Calculated properties

Formula; Symmetry; System; Method; Remark; Magnetic moment per atom [μB/atom]
Ta2Co3Ir; R-3m; -; r2SCAN; -; 0.77
hematophanite (Pb4Fe3O8Cl); -; -; mBEEF; -; 0.92
Fe5CoNi2; I4/mmm; -1% biaxial strain in the (001) plane; r2SCAN; -; 2.08
Ni2SiO4; Fd-3m; -; PBEsol+U+SOC; -; 0.57
PuCo3; R-3m; -; r2SCAN; -; 1.96
Pu2O2S (plutonium(III) oxysulfide); P-3m1; +0.8% uniaxial strain along [0001]; HSE12s; -; 2.00
La3Fe2Ge4; C2/m; +2.4% shear strain between [100] and [010]; PBEsol; -; 0.08
SnReSe4; C2/m; -; PBEsol; -; 0.21
Zr2VAl3; R-3m; spins ferromagnetic; WC; -; 0.03
Sr2RhFeSn2; P-4m2; -; PBEsol; not the ground state; 0.36
CuFe3Ni3; R3m; -; r2SCAN; -; 1.49
Mo6Co7; R-3m; +0.8% uniaxial strain along [0001]; r2SCAN; -; 0.90
HgCoC4N4Se4; I-4; +1.6% biaxial strain in the (001) plane, other dimensions held; PBEsol; doubtful: it relaxed to a cell whose proportions differ from the given one's by over 8%; 0.21
MnRu4Pb3; I4/mmm; -0.8% biaxial strain in the (001) plane; r2SCAN; -; 0.00
CoRuNi16; C2/m; -; PBEsol; -; 0.71
MnCu3Zn4; P4/mmm; +1.5% biaxial strain in the (100) plane, other dimensions held; MS1; -; 0.36